DFT results

Task: estimate the r2SCAN+rVV10 result for monoclinic ZrO2, space group P21/c, with Ge on 6.25% and Ti on 6.25% of cation sites (stress-free, one quasi-random Zr28Ge2Ti2O64 cell).
Answer: ECN(Ge) 5.3, d_mean(Ge), bond length 1.903 Å, ECN(Zr) 6.5, d_mean(Zr), bond length 2.129 Å, ECN(Ti) 5.8 and d_mean(Ti), bond length 1.996 Å